crystal; case; theory; remark; harmonic wavenumber [1/cm]
α-cristobalite SiO2(101) surface with 4.9 single silanol groups per nm²; band of the symmetric Si-Cl stretch of Cl bonded to Si (one mode per cell) at the reacting site after the step O-H* + Si(nPr)Cl3 → O-SiCl3* + C3H8, simulation cell of 1.6 nm²; rev-vdW-DF2; "such values missed their lab check in r2SCAN+rVV10; the product may have lower forms; less sure, as it couples to atoms that were held"; 437